With r2SCAN meta-GGA, we obtain for PtInGe [P4/nmm] an average Bader volume per Pt atom of 23.6 Å^3, an average Bader volume per In atom of 19.6 Å^3 and an average Bader volume per Ge atom of 16.6 Å^3. With r2SCAN meta-GGA, we obtain for Ho2TbRb3O6 [No. 12] an average Bader volume per Rb atom of 22.8 Å^3, an average Bader volume per Tb atom of 14.3 Å^3, an average Bader volume per Ho atom of 13.5 Å^3 and an average Bader volume per O atom of 15.7 Å^3. Calculations on RbInGa2Br8 [P-3] with r2SCAN+rVV10 yield an average Bader volume per Rb atom of 32.0 Å^3, an average Bader volume per In atom of 33.0 Å^3, an average Bader volume per Ga atom of 12.7 Å^3 and an average Bader volume per Br atom of 39.5 Å^3. Calculations on Au2BaKH6 [No. 15] with r2SCAN meta-GGA yield an average Bader volume per K atom of 21.0 Å^3, an average Bader volume per Ba atom of 27.1 Å^3, an average Bader volume per Au atom of 28.8 Å^3 and an average Bader volume per H atom of 8.2 Å^3. With r2SCAN+rVV10, we obtain for PbRbSb [No. 62] an average Bader volume per Rb atom of 30.3 Å^3, an average Bader volume per Pb atom of 37.4 Å^3 and an average Bader volume per Sb atom of 47.7 Å^3. With r2SCAN+U, we obtain for Cu3GeF8 [No. 21] an average Bader volume per Cu atom of 13.0 Å^3, an average Bader volume per Ge atom of 5.5 Å^3 and an average Bader volume per F atom of 14.5 Å^3. Calculations on ReZr2 [No. 136] with r2SCAN meta-GGA yield an average Bader volume per Zr atom of 16.7 Å^3 and an average Bader volume per Re atom of 25.4 Å^3. With r2SCAN+U, we obtain for BaCu3V2O10H2 [No. 2] an average Bader volume per Ba atom of 25.0 Å^3, an average Bader volume per Cu atom of 8.9 Å^3, an average Bader volume per V atom of 7.5 Å^3, an average Bader volume per O atom of 14.1 Å^3 and an average Bader volume per H atom of 1.3 Å^3. With r2SCAN meta-GGA, we obtain for AgRbO [No. 139] an average Bader volume per Rb atom of 27.2 Å^3, an average Bader volume per Ag atom of 28.7 Å^3 and an average Bader volume per O atom of 15.3 Å^3. Calculations on Na2UGeTe4 [P2/m] with r2SCAN+rVV10 yield an average Bader volume per Na atom of 10.2 Å^3, an average Bader volume per U atom of 22.8 Å^3, an average Bader volume per Ge atom of 20.4 Å^3 and an average Bader volume per Te atom of 45.4 Å^3. Calculations on GaPd3Sr2Ge4 [No. 115] with r2SCAN meta-GGA yield an average Bader volume per Sr atom of 18.2 Å^3, an average Bader volume per Pd atom of 21.8 Å^3, an average Bader volume per Ga atom of 17.9 Å^3 and an average Bader volume per Ge atom of 20.0 Å^3. Calculations on Na2Al2As3 [P21/c] with r2SCAN meta-GGA yield an average Bader volume per Na atom of 10.5 Å^3, an average Bader volume per Al atom of 7.7 Å^3 and an average Bader volume per As atom of 40.9 Å^3. With r2SCAN meta-GGA, we obtain for MgYGe [No. 62] an average Bader volume per Y atom of 18.1 Å^3, an average Bader volume per Mg atom of 7.5 Å^3 and an average Bader volume per Ge atom of 40.5 Å^3. Calculations on Cs2Rb3ReO6 [C2/m] with r2SCAN meta-GGA yield an average Bader volume per Cs atom of 32.3 Å^3, an average Bader volume per Rb atom of 24.7 Å^3, an average Bader volume per Re atom of 8.9 Å^3 and an average Bader volume per O atom of 15.3 Å^3. With r2SCAN+U, we obtain for Mn6O11F [No. 5] an average Bader volume per Mn atom of 6.8 Å^3, an average Bader volume per O atom of 10.9 Å^3 and an average Bader volume per F atom of 10.4 Å^3. With r2SCAN+rVV10, we obtain for BaScBi [I4/mmm] an average Bader volume per Ba atom of 32.2 Å^3, an average Bader volume per Sc atom of 20.5 Å^3 and an average Bader volume per Bi atom of 49.7 Å^3. With r2SCAN meta-GGA, we obtain for In3RhLa2 [No. 25] an average Bader volume per La atom of 24.1 Å^3, an average Bader volume per Rh atom of 26.2 Å^3 and an average Bader volume per In atom of 29.1 Å^3. With r2SCAN meta-GGA, we obtain for Zn5CuTi2 [No. 139] an average Bader volume per Ti atom of 12.1 Å^3, an average Bader volume per Cu atom of 13.4 Å^3 and an average Bader volume per Zn atom of 15.2 Å^3. Calculations on K3Ce3InSe8 [R-3m] with r2SCAN+rVV10 yield an average Bader volume per K atom of 22.1 Å^3, an average Bader volume per Ce atom of 20.6 Å^3, an average Bader volume per In atom of 17.6 Å^3 and an average Bader volume per Se atom of 39.6 Å^3. Calculations on Al2Au9Ca3 [No. 71] with r2SCAN meta-GGA yield an average Bader volume per Ca atom of 13.4 Å^3, an average Bader volume per Au atom of 25.4 Å^3 and an average Bader volume per Al atom of 8.7 Å^3. Calculations on Sm2LaTl3S6 [No. 12] with r2SCAN+rVV10 yield an average Bader volume per Tl atom of 30.5 Å^3, an average Bader volume per La atom of 21.1 Å^3, an average Bader volume per Sm atom of 17.9 Å^3 and an average Bader volume per S atom of 30.3 Å^3. Calculations on URhGa5 [P4/mmm] with r2SCAN meta-GGA yield an average Bader volume per U atom of 20.7 Å^3, an average Bader volume per Rh atom of 19.5 Å^3 and an average Bader volume per Ga atom of 17.3 Å^3. With r2SCAN meta-GGA, we obtain for palladium(II) selenide (PdSe) [No. 131] an average Bader volume per Pd atom of 20.9 Å^3 and an average Bader volume per Se atom of 22.8 Å^3. With r2SCAN meta-GGA, we obtain for Mg4LaGe2 [No. 136] an average Bader volume per La atom of 25.6 Å^3, an average Bader volume per Mg atom of 8.4 Å^3 and an average Bader volume per Ge atom of 43.5 Å^3. With r2SCAN meta-GGA, we obtain for AlPdSr [No. 57] an average Bader volume per Sr atom of 20.9 Å^3, an average Bader volume per Pd atom of 32.2 Å^3 and an average Bader volume per Al atom of 16.2 Å^3. With r2SCAN+rVV10, we obtain for Mo2WS6 [No. 156] an average Bader volume per W atom of 12.7 Å^3, an average Bader volume per Mo atom of 12.4 Å^3 and an average Bader volume per S atom of 21.7 Å^3. Calculations on CeTa4O12 [I4/mmm] with r2SCAN meta-GGA yield an average Bader volume per Ce atom of 14.7 Å^3, an average Bader volume per Ta atom of 9.1 Å^3 and an average Bader volume per O atom of 14.7 Å^3. Calculations on Zn3Ni2Yb [No. 191] with r2SCAN meta-GGA yield an average Bader volume per Yb atom of 16.2 Å^3, an average Bader volume per Ni atom of 14.7 Å^3 and an average Bader volume per Zn atom of 14.9 Å^3. Calculations on Al3Sc5Y [No. 193] with r2SCAN meta-GGA yield an average Bader volume per Y atom of 18.4 Å^3, an average Bader volume per Sc atom of 14.5 Å^3 and an average Bader volume per Al atom of 36.4 Å^3. With r2SCAN+rVV10, we obtain for N2H6B2F8 [No. 2] an average Bader volume per B atom of 1.0 Å^3, an average Bader volume per N atom of 10.3 Å^3, an average Bader volume per H atom of 2.0 Å^3 and an average Bader volume per F atom of 14.5 Å^3. Calculations on lanthanum scandate (LaScO3) [No. 167] with r2SCAN meta-GGA yield an average Bader volume per La atom of 18.5 Å^3, an average Bader volume per Sc atom of 8.0 Å^3 and an average Bader volume per O atom of 13.3 Å^3. Calculations on Ca5MgCu4 [C2/m] with r2SCAN meta-GGA yield an average Bader volume per Ca atom of 23.5 Å^3, an average Bader volume per Mg atom of 10.0 Å^3 and an average Bader volume per Cu atom of 35.2 Å^3.